r2SCAN on r2SCAN+rVV10 geometries predicts that a C atom (in C5H2F6O2; bonded to 2 C and O) of reacted hexafluoroacetylacetone (enol) (inserted into a surface Si-Si bond) on Si(100)-(2×1), with one OH and one H on each dimer, and every OH on the same side of the row (coverage 0.85 per nm²) (remark: other products may be lower; less sure, as electrons probably drifted into a level that the hole pulls down) has a final-state partial charge on C from Bader analysis, including the charge of the core hole of -0.56 e and a core-hole-induced increase in the adsorbate's Bader electron count (overestimates CT) of 0.24.
scalar-relativistic r2SCAN predicts that an isolated neutral Cl–K atom pair (chlorine projectile, potassium target at rest, energies in the laboratory system, classical scattering by the repulsive branch of the lowest state identified) (remark: not checked against measurements) has a nuclear stopping cross section at 191 eV of 335 eV Å², a nuclear stopping cross section at 572 eV of 574 eV Å², a nuclear stopping cross section at 1907 eV of 840 eV Å² and a nuclear stopping cross section at 5720 eV of 1090 eV Å².
ωB97M-V//ωB97X-D3(BJ) gives the CF3CO⁺ + OH dissociation channel of isolated CF3COOH⁺ (parent molecule: trifluoroacetic acid) (remark: not checked against measurements) an E_diss at 0 K of 1.82 eV.
DFT (r2SCAN) predicts that a Zn atom (bonded to 4 O at 1.89 to 2.27 Å) in reduced-density amorphous InGaZnO4 (ρ = 5.53 g cm⁻³) (pristine, quenched model 6) (remark: such values missed their lab check; a learned potential made the glass) has a C_Q(⁶⁷Zn) of 45.8 MHz and an asymmetry parameter of the nuclear quadrupole interaction of 0.44.